DFT results

optB88-vdW//r2SCAN+rVV10 gives bis(1-dimethylamino-2-propoxo)nickel adsorbed on a full inhibitor layer of (dimethylamino)trimethylsilane (bound by SiMe3(NMe2) + H* → SiC3H9* + C2H7N; 2.8 per nm²), less one molecule per cell, on amorphous SiO2 with 4.1×10¹⁴ OH/cm² (1.45 nm² cell) (remark: not checked against measurements; one patch of a glass that a learned potential made; the slab has a lower form) a molecular ΔE_ads (negative for binding) of -1.22 eV.

transition-state theory on rev-vdW-DF2//r2SCAN+rVV10 gives tetrakis(dimethylamido)hafnium adsorbed on a full inhibitor layer of pentanenitrile (bound by BuCN → C5H8N* + ½ H2; 2.5 per nm²), less one molecule per cell, on bare Ru(0001) (1.57 nm² cell) (remark: not checked against measurements; with estimated vibrations) an Arrhenius activation energy for molecular desorption (250 °C) of 1.68 eV, a log10(k_des/s⁻¹) for molecular desorption at 150 °C of 3.5, a log10(k_des/s⁻¹) for molecular desorption at 250 °C of 7.4 and a log10(k_des/s⁻¹) for molecular desorption at 350 °C of 9.9.